Computed values

C2SO4F4 in P21/c, (210) surface by r²SCAN+rVV10 → surface formation energy 0.11 J m-2
Ca2SnO4 in Pbam, (010) surface by r2SCAN → surface formation energy 1.43 J m-2
Sr3In2O6 in I4/mmm, (100) facet by r2SCAN → surface formation energy 0.86 J m-2
Na3GdBr6 in P2_1/c, (010) facet by r²SCAN+rVV10 → surface formation energy 0.27 J m-2
In2BiSe in I4_1/amd, (100) facet by r²SCAN+rVV10 → surface formation energy 0.46 J m-2
ordered NbGa1.5Al1.5 in P-4m2, (111) facet by r2SCAN → surface formation energy 1.74 J m-2
HfNi4As2 in P4_2/mnm, (210) facet, spin-unpolarized by r2SCAN → surface formation energy 1.60 J m-2
Ca3Mn2Ir2O12 in P1, (001) facet by r2SCAN → surface formation energy 1.08 J m-2
1T'-MoTe2, (001) facet by r²SCAN+D4 → surface formation energy 0.15 J m-2
Ti3BeP2 in Pnma, (102) surface by r²SCAN+rVV10 → surface formation energy 2.35 J m-2
Cu2VO3(PO4) in Cm, (021) facet by r²SCAN+U+rVV10 (remark: may be polar) → surface formation energy 0.79 J m-2
La3NiPt in P2_1/m, (001) facet by r2SCAN → surface formation energy 0.78 J m-2